Sc<sub>3</sub>LaAl<sub>8</sub> (P3m1, No. 156)
functional: PBEsol
bulk modulus K: 83 GPa

Zn<sub>3</sub>InGaSe<sub>6</sub> (R3m, No. 160)
functional: PBEsol
bulk modulus K: 55 GPa

FrBiCl<sub>6</sub> (R-3, No. 148)
functional: SOGGA
bulk modulus K: 8 GPa

WPt3Cu2 (P4/mmm)
functional: PET-OMAD-S (machine-learned potential)
bulk modulus K: 221 GPa